Compound & Case & Functional & Remark & Si 2p BE shift (zero at the mean line inside defect-free Si) [eV] \\
\hline
(001)Si/SiO$_{2}$ structure (model no. 2) & Si atom (bonded to 1 O at 1.68 Å and 3 Si at 2.34 to 2.40 Å; 2.0 Å from the defect's centre; 2.7 Å into the Si from the interface) at a regular Si-Si bond with added Cl (charge +1; 1.5 Å into the Si from the interface) in a stack & r2SCAN ΔSCF on HSE06 geometries & atoms' shifts narrowly missed their lab check; one small model of the interface; the named bond stays whole, and another breaks; the frozen core made Si's shifts 12% too large in test molecules & 1.55 \\